Calculated properties

[the learned potential PET-MAD (at r2SCAN's structures)] YPt2Si (Pnma): formation energy by a learned potential = -1.256 eV per atom, height above the mixture of other formulas by a learned potential = -42 meV per atom, pressure by a learned potential at DFT's cell = 0.0 GPa